Calculated properties

crystal; space group; system; method; remark; isotropic ²⁷Al hyperfine coupling a [MHz]; axial ²⁷Al hyperfine coupling b (A∥ = a + 2b) [MHz]
wurtzite AlN; P63mc; Be on Al's site next to Zn on Al's site, charge +1, spin 3/2, about Cs symmetry, nucleus: Al with 4 N at 1.87 to 1.89 Å, 1.89 Å from the atom with the most spin; HSE06 hybrid DFT; "a lower, rearranged state exists; a state with opposed spins is lower; the ground state is unsure; the isotropic part lacks core polarization"; -7.94; 0.30